Simulation summary

We ran r2SCAN-D4/SMD//B3LYP-D4 on NH3-mediated Al–N bond hydrolysis in Al(OH)2(H2O)–NHAl(OH)2(H2O) (AlN cluster model) in water (3 more waters included explicitly, 1 mol dm⁻³ etchant, proceeds by hydrolysis) (remark: this method missed its lab check; includes the metal's uptake of water; the metal may hold too few waters; forms with a further bridge, which can be much lower, were left out) and found that its ΔG(separated reactants → reactant complex) at 25 °C is -31.4 kJ/mol, its Gibbs energy of the transition state relative to the separated reactants (Al-N breaks and H transfer, 25 °C) is 15.4 kJ/mol and its free energy of the product complex with respect to the isolated reactants at 25 °C is -71.8 kJ/mol. We ran r2SCAN+rVV10 on one triplet O2 molecule in amorphous HfSiO4 (at one cell's lowest site, centred 2.92 Å from the nearest atom of the undisturbed glass, closest contact O to O 2.89 Å) (remark: not checked against measurements; a learned potential made the glass; the search can miss sites where the gas takes an electron or reacts) and found that its insertion energy (from the gas phase, negative when bound) is -0.36 eV and its ZPE correction to E_sol is 0.03 eV.